First-principles data

In-Ga-Zn oxide (amorphous, 2:3:1 metal atomic ratio), O atom (neighbours In at 2.05 Å (which has 4 O), In at 2.08 Å (5 O), In at 2.11 Å (5 O)), defect-free, quenched sample 7, 1 eV broadening, energy scale calibrated to ZnO's measured peak
functional: LAK with a full core hole on r2SCAN geometries
remark: such values missed their lab check; a learned potential made the glass
leading-edge position of the O K-edge XAS at σ_abs = 0.25 Mb: 531.25 eV
spectral centroid Ec of the oxygen K-edge absorption in the range 528 to 548 eV: 538.29 eV
O K-edge NEXAFS peak position (1st of 3): 532.7 eV
E_peak (O K-edge XAS, 2nd of 3 peaks): 536.7 eV
position of the 3rd of 3 oxygen K-edge X-ray absorption peaks: 538.4 eV